{"compound": "cadmium manganese chloride (CdMn2Cl6)", "space_group": "Pnnm", "method": "r2SCAN+U", "largest altermagnetic splitting between spin-up and spin-down bands [eV]": 0.32, "average altermagnetic spin splitting [eV]": 0.051, "E(lowest non-altermagnetic order) − E(lowest altermagnetic order) [meV per magnetic atom]": 1.3}
{"compound": "titanium nitride fluoride", "space_group": "Imma", "method": "HSE06", "calculated Eg^dir [eV]": 2.35, "theoretical density [g/cm3]": 3.56}
{"compound": "(C3N3Cl3)(Cl2)2", "space_group": "Cm", "method": "PBE+D3", "total magnetic moment per atom [μ_B/atom]": 0.00}
{"compound": "Y-Ru-Ir-Ga compound YRuIrGa2", "space_group": "P4/nmm", "system": "non-spin-polarized", "method": "PBE", "theoretical density [g/cm3]": 9.52, "atomisation energy per atom [eV per atom]": 5.25, "density of states at the Fermi energy [per eV per atom]": 0.72}
{"compound": "Li3SrTaO5", "space_group": "P-1", "method": "r2SCAN", "formation energy per atom [eV per atom]": -2.71}
{"compound": "rhodium cadmium hydride (RhCdH)", "space_group": "P4/mmm", "method": "r2SCAN", "total magnetic moment per atom [μ_B/atom]": 0.00}
{"compound": "sodium cadmium oxide (Na2CdO2)", "space_group": "Pbcn", "method": "r2SCAN", "volume per atom [A^3/atom]": 14.6}
{"compound": "rock-salt LaTe", "space_group": "Fm-3m", "method": "linear response in PBEsol", "electron-phonon coupling strength": 0.42}
{"compound": "RbSb2O5F", "space_group": "I-4m2", "method": "r2SCAN+rVV10", "volume per atom [A^3/atom]": 15.2}
{"compound": "Sr2OI2", "space_group": "Ibam", "method": "r2SCAN+rVV10", "total magnetic moment per atom [μ_B/atom]": 0.00}
{"compound": "LuBi3O4Se2", "space_group": "P4mm", "method": "HSE06+D3", "calculated Eg [eV]": 1.70}
{"compound": "Ta-Fe-Ru-Al compound TaFeRuAl", "space_group": "F-43m", "method": "r2SCAN", "formation energy per atom [eV per atom]": -0.53}